Computed values

When the elementary step Al(CH3CH(CH2)CH3)I* → AlI* + CH3CH(CH2)CH3* over γ-TiAl(110) with Al termination is calculated with optB88-vdW//rev-vdW-DF2 (remark: the same calculation in rev-vdW-DF2 missed its lab check), the activation barrier from the adsorbed reactant is 0.45 eV.
We ran ωB97X-D3(BJ) on gaseous Ni(dmap)⁺ (triplet, cation of: (1-dimethylamino-2-propoxo)nickel) and found that its zero-point energy is 4.757 eV.
When the reaction Br* + H* → HBr(g) (recombinative desorption) at two neighbouring atoms of a step's edge (Ge-Br and Ge-H) on otherwise H-covered Si(001)-(2×1) with SB steps (nonrebonded) (4.73 nm² supercell) is calculated with r2SCAN+rVV10 (remark: a state with two lone dangling bonds may have a lower, spin-polarized form; its electronic state is in doubt), the zero-point correction to the reaction energy (to the separated products) is -0.07 eV.
When a C dangling bond (backed by three C, a C on a Si site of the top layer) with P in place of the C near the interface of SiO2 on the polar faces of 4H-SiC (model 4) (1.1 Å into the 4H-SiC from interface 1, the Si face, (0001), of 4H-SiC against SiO2) is calculated with HSE06 (remark: one site in one model; this method missed its lab check), the isotropic P-31 hyperfine coupling of the atom with the most spin (charge state +1) is 990.6 MHz.
When Cu replacing Zn in wurtzite ZnO (charge 0, spin 1/2, about Cs symmetry, nucleus: Zn with 4 O at 1.96 to 1.99 Å, 3.17 Å from the atom with the most spin, mean of 2 alike) is calculated with HSE06 (remark: its structure isn't quite that of the measured centre), the quadrupole coupling eQVzz/h of ⁶⁷Zn is -3.74 MHz, the field-gradient asymmetry η is 0.57, the net spin on the atom (in its Voronoi cell) is 0.001 electrons and the net d spin on the atom (in its PAW sphere) is 0.001 electrons.
We ran r2SCAN on N_O in amorphous In-Ga-Zn-O (In:Ga:Zn = 4:1:1) (parent site O, CN = 4: Ga (2.07 Å), In (2.18, 2.19, 2.20 Å)) (remark: a learned potential made the glass; not checked against measurements, and a related check on crystals missed; a single hole may be bound too weakly; one site in one model) and found that its transition level below conduction band (+1/0) is 0.62 eV, its transition level below conduction band (0/-1) is 0.11 eV, its transition level above valence band (+1/0) is 0.53 eV and its transition level above valence band (0/-1) is 1.04 eV.
When Li replacing Zn in monoclinic ZnGaInO4 in #10 (Ga and Zn ordered in rows, charge +1, spin 1, about C1 symmetry, nucleus: Ga with 5 O at 1.85 to 2.10 Å, 1.98 Å from the atom with the most spin, mean of 2 alike) is calculated with PBEsol on HSE06 geometries (remark: the isotropic part lacks core polarization), the isotropic ⁶⁹Ga hyperfine coupling a is -24.4 MHz and the axial ⁶⁹Ga hyperfine coupling b (A∥ = a + 2b) is -0.33 MHz.
When the addition MoO2I2(g) + H2O(g) → MoO(OH)2I2(g) is calculated with ωB97X-D3(BJ), the H-O distance (broken bond, in the product) is 4.15 Å, the H-O Mayer bond order (broken bond, in the product) is 0.00, the Mo-O distance (new bond in the product) is 1.85 Å, the Mo-O Mayer bond order (new bond in the product) is 1.12, the H-O distance (new bond in the product) is 0.97 Å and the H-O Mayer bond order (new bond in the product) is 0.94.
We ran r2SCAN+rVV10 on one H2O molecule in amorphous SiO2 with one OH group per six Si atoms (Si36O75H6 model) (most favorable site in one cell, center to nearest glass atom 2.56 Å before insertion, shortest contact after insertion 1.72 Å for O–H, no thermal motion) (remark: the glass is a bond-switching model) and found that its Bader charge of the molecule is 0.01 e, its longest bond length in the molecule is 0.974 Å, its largest displacement of an atom of the glass is 1.04 Å and its strain energy of the glass is 0.18 eV.
We ran LC-ωPBE-D3(BJ)/SMD//B3LYP-D4 with no outer waters on the aqueous conversion of [W(OH)3(H2O)3]⁺ (distorted octahedral, triplet) to [WO(OH)(H2O)4]⁺ (octahedral, singlet) (any H2O consumed or released counted as liquid water) (remark: not checked against measurements) and found that its standard Gibbs energy change at 25 °C is 46.4 kJ/mol.
When the exchange reaction HfF4(g) + SiH2Cl2(g) → HfClF3(g) + SiH2ClF(g) is calculated with ωB97M-V//ωB97X-D3(BJ) (remark: not checked against measurements), the activation enthalpy at 298 K (from separated reactants, singlet path) is 23.5 kJ/mol.
We ran transition-state theory on HSE06-D3(BJ)//r2SCAN+rVV10 on the reaction GeH4(g) → GeH3* + H* (dissociative adsorption) at the two atoms of one dimer (bare Si and bare Si) on otherwise Br-covered Si(001)-2×1 (2.36 nm² cell) (remark: r2SCAN+rVV10 missed its lab check on barriers) and found that its log10 of the rate constant of crossing the barrier in s⁻¹ (from the adsorbed state, 400 °C) is 10.7, its log10 of the rate constant of crossing the barrier in s⁻¹ (from the adsorbed state, 600 °C) is 11.1, its log10 of the rate constant of crossing the barrier in s⁻¹ (from the adsorbed state, 800 °C) is 11.3 and its log10 of the rate constant of crossing the barrier in s⁻¹ (from the adsorbed state, 1000 °C) is 11.5.
When the gas-phase reaction GeH3Et → GeH2 + C2H6 is calculated with r2SCAN-D4//PBE0-D3(BJ) (remark: the same calculation in ωB97M-V missed its lab check), the activation enthalpy at 298 K (one step) is 225.2 kJ/mol.
We ran a mean-field microkinetic model on optB88-vdW//rev-vdW-DF2 (worse than guessing on published processes) on thermal ALD of Al3Sc on Al/Sc-terminated Al3Sc(111) from Sc(N(CH3)2)3, then AlCl3, then H2 (doses: 10 Pa for 2 s then 100 Pa for 10 s then 100 Pa for 10 s, with 5 s purges) (remark: this model missed its lab check; growth from the precursor alone may be false; the model has no sink for the precursor's carbon, so any that stays limits growth; saturation is unsure, as dense layers rebuild the surface; no growth of Al3Sc, with solid ScN favoured; that may be false, as this functional puts deposition too far uphill; not yet steady) and found that its net Al growth per cycle (200 °C) is -0.023 atoms/nm² and its net Sc growth per cycle (200 °C) is 0.00 atoms/nm².
When the 4-formula-unit perovskite SrTiO3 cell containing 2 N in place of O and 1 vacant O site (most favorable arrangement found, cell and ions relaxed, space group P1, pseudo-cubic axes with a ≤ b ≤ c, monodomain fixed-strain response at 0 K) is calculated with PBEsol (remark: the same calculation in r2SCAN+rVV10 missed its lab check; the cell is polar, so this may be a frozen ferroelectric's response; omits the quantum motion that keeps real SrTiO3 non-polar), the mean static permittivity is 71.2, the static permittivity along a is 67.7, the static permittivity along b is 61.6 and the static permittivity along c is 84.3.
We ran r2SCAN+rVV10 on polar orthorhombic (Pca21) HfO2 with Mg on 3.12% of the cation sites and compensating vacancies on 1.56% of the O sites ((001) film at +2% biaxial strain, one quasi-random Hf31MgO63 cell, single domain, axis 1 the long one and 3 along the polarization as counted from fluorite) (remark: not checked against measurements) and found that its elastic constant C44 is 86 GPa, its elastic constant C55 is 70 GPa and its elastic constant C66 is 108 GPa.
When a pair made of In replacing Hf and C replacing O in m-HfO2 (charge +3, at a 3-fold site of O, C1 symmetry, local vibrational mode: the 2nd highest of 3) is calculated with RPBE at r2SCAN's lattice (remark: its lab check passed, but had no case like this; the structure may be metastable in r2SCAN), the harmonic wavenumber is 946 cm-1.
We ran scalar-relativistic MP2 on a free pair of neutral carbon and zirconium atoms (lowest electronic state found, relative to the separated-atom limit) (remark: not checked against measurements) and found that its interaction energy (0.4 Å apart) is 980.4 eV, its interaction energy (0.45 Å apart) is 709.0 eV, its interaction energy (0.5 Å apart) is 526.2 eV, its interaction energy (0.6 Å apart) is 306.1 eV, its interaction energy (0.7 Å apart) is 182.2 eV and its interaction energy (0.8 Å apart) is 107.1 eV.
We ran DD-r2SCAN on C migration by the interstitial mechanism in monoclinic ZrO2 in P21/c (path: the lowest for long-range travel within one plane, charge -2) (remark: not checked against measurements) and found that its migration barrier is 2.03 eV, its migration volume (positive if pressure raises the barrier) is -0.8 Å³, its slope of the migration barrier with tensile biaxial strain in the (001) plane is -140 meV/% and its slope of the migration barrier with tensile strain under uniaxial stress along [100] is -49 meV/%.
When Zn at a (10-11)[1-210] STGB in hcp Ru (replacing Ru, 1.52 solute atoms per nm²) is calculated with LAK + Landauer transport (remark: the same calculation in r2SCAN missed its lab check on pure metals' clean boundaries; may not be converged), the specific resistance added to the clean boundary's is 0.178 fΩ m², the specific resistance is 0.466 fΩ m², the mean electron reflection probability is 43.1 % and the Landauer conductance per area is 0.9259 ×10¹⁵ S/m².
We ran scalar-relativistic LDA on a free pair of neutral beryllium and nitrogen atoms (lowest electronic state found, relative to the separated-atom limit) (remark: not checked against measurements) and found that its interaction energy (0.25 Å apart) is 467.3 eV, its interaction energy (0.3 Å apart) is 309.0 eV, its interaction energy (0.35 Å apart) is 212.4 eV, its interaction energy (0.4 Å apart) is 151.3 eV, its interaction energy (0.45 Å apart) is 111.5 eV and its interaction energy (0.5 Å apart) is 84.74 eV.
When a free pair of neutral titanium and strontium atoms (for the lowest state found, signed by the polarity of the strontium end) is calculated with scalar-relativistic r2SCAN, the dipole moment (1.2 Å apart) is 0.08 D, the dipole moment (1.3 Å apart) is 0.26 D, the dipole moment (1.4 Å apart) is 0.51 D, the dipole moment (1.5 Å apart) is 0.85 D, the dipole moment (1.6 Å apart) is 1.27 D and the dipole moment (1.8 Å apart) is 2.91 D.
We ran ωB97M-V/SMD//B3LYP-D4 on the aqueous cleavage of the Si-O bond of Si(C2H5)(OH)2-OSiH3 (a cluster model of a low-k film or a silane's monolayer) by HF2⁻ (3 additional explicit water molecules, 1 M etchant, associative mechanism) (remark: this method missed its lab check) and found that its electronic energy of the reactant complex relative to the separated reactants is -47.0 kJ/mol, its electronic energy of the first transition state relative to the separated reactants (Si-F forms) is -15.9 kJ/mol, its electronic energy of the intermediate relative to the separated reactants (adduct) is -25.7 kJ/mol, its electronic energy of the second transition state relative to the separated reactants (Si-O breaks and H transfer) is -14.9 kJ/mol and its electronic energy of the product complex relative to the separated reactants is -57.3 kJ/mol.
We ran B2GP-PLYP-D3(BJ)//ωB97X-D3(BJ) on the gas-phase dissociative electron attachment e⁻ + SiF3(dmp) → SiF2(dmp)⁻ (rearranged) + F (dmp: 3-dimethylaminopropyl) (remark: not checked against measurements) and found that its thermochemical threshold energy at 0 K is 5.58 eV.
We ran CCSD(T)//ωB97X-D3(BJ) on electron-impact ion-pair formation from gas-phase TiCl3(OH) yielding TiCl3⁺ and OH⁻ (remark: not checked against measurements; some of this molecule's thresholds have a large triples correction) and found that its thermochemical threshold energy at 0 K is 11.62 eV.
We ran RPBE//r2SCAN+rVV10 on the reaction Hf* + 4 F* + 3 HCOOH(g) → Hf vacancy + HfF(HCOO)3(g) + 3 HF(g) at a top Hf atom (originally bonded to 6 F) on a-HfF4 (1.39 nm² supercell) (remark: r2SCAN+rVV10 missed its lab check on which materials etch; one site of one small amorphous model) and found that its overall reaction energy per atom removed is 1.90 eV.
We ran r2SCAN+rVV10 on the reaction N-H* + Si3H8 → N-SiH(SiH3)2* + H2 on amorphous Si3N4 with surface densities of 4.3 NH2 and 4.3 NH per nm² (surface cell area 1.16 nm²) (remark: this method missed its lab check on barriers; a higher saddle may lie on the way; a lower path may exist; its edge-sharing tetrahedra may be unusually reactive; one patch of a glass that a learned potential made; the slab has a lower form) and found that its activation barrier (from the adsorbed state) is 1.45 eV and its transition-state energy (relative to the separated reactants) is 0.85 eV.
When a Ga atom (bonded to 4 O; 3.02 Å from the defect) at interstitial H (charge -1; as a hydroxyl; nearest metals Zn at 2.5 Å, Zn at 2.7 Å, Zn at 2.8 Å, Ga at 2.9 Å and Ga at 3.0 Å) in amorphous gallium zinc oxide with an atomic Ga:Zn ratio of 1:2 is calculated with HSE06 on r2SCAN geometries (remark: such values missed their lab check; a learned potential made the glass; it may ionize in a larger cell; metals trap two of the electrons, and in HSE06 such forms are almost never as stable as charge +1), the quadrupole coupling C_Q of ⁷¹Ga is 17.7 MHz.
When an O atom (bonded to 2 Ga and 1 Zn; 2.89 Å from the defect) at an O vacancy (charge 0; the missing O was bonded to 3 Ga; nearest metals Ga at 1.4 Å, Ga at 1.6 Å, Ga at 2.3 Å, Ga at 3.4 Å and Zn at 3.4 Å) in amorphous gallium zinc oxide with an atomic Ga:Zn ratio of 2:1 is calculated with LAK on r2SCAN geometries (remark: such values missed their lab check; a learned potential made the glass), the quadrupole coupling C_Q of ¹⁷O is 5.21 MHz.
When the reaction MoO2Cl2 → MoO2Cl* + Cl* (dissociative adsorption) on β-Ga2O3(010) without adsorbates (1.37 nm² supercell) is calculated with r2SCAN+rVV10, the length of the new Mo-O bond in the product is 1.80 Å and the length of the new Cl-Ga bond in the product is 2.26 Å.
We ran r2SCAN+rVV10 on N2 on the (101) face of low-cristobalite SiO2 bearing 4.9 single silanol groups per nm² (non-dissociative adsorption, θ = 0.61 nm⁻²) and found that its deformation energy of the surface is 0.02 eV, its deformation energy of the adsorbate is 0.00 eV, its interaction energy of the deformed adsorbate and surface is -0.19 eV, its nonlocal dispersion term of the adsorption energy is -0.09 eV, its zero-point energy change on adsorption is 0.02 eV and its highest harmonic wavenumber of the adsorbate is 2428 cm-1.
We ran r2SCAN on a substitutional Pt atom in cubic C in #227 and found that its distance from the Pt atom to its nearest neighbour, C (charge +2) is 1.84 Å, its displacement of the Pt atom from the lattice site (charge +2) is 0.02 Å, its distance from the Pt atom to its nearest neighbour, C (charge +1) is 1.84 Å, its displacement of the Pt atom from the lattice site (charge +1) is 0.08 Å, its distance from the Pt atom to its nearest neighbour, C (charge 0) is 1.83 Å and its displacement of the Pt atom from the lattice site (charge 0) is 0.21 Å.